formula; symmetry; case; functional; remark; calculated VBM–CBM gap [eV]
MgGeZn4O6; P3, #143; with the lattice vectors of MgCdZn4O6; GGA-PBEsol; doubtful: a control may not isolate what it is meant to, or may not be quite as described; 1.2
gamma-TiCu; -; -; HSE12s; -; 0.0
MnRh2SeO8; P2/m, #10; -; HSE; -; 0.0
BePb2SnTe4; P2/m, #10; -; HSE; -; 0.0
HfNbPtS6; P3m1; -1.5% biaxial strain in the (0001) plane; HSE06+D3(BJ); -; 0.0
ordered Y2Si0.5Ge0.5Te; Imma, #74; Imma-type order, 62% pairs of dissimilar atoms; HSE; -; 0.0
Lu2C2N4O; C2/c, #15; -; HSE; -; 4.9
Sn2Pt3S5Se5; P3m1, #156; with the lattice vectors of Ti2Pt3S5Se5; HSE06+D3(BJ); -; 0.3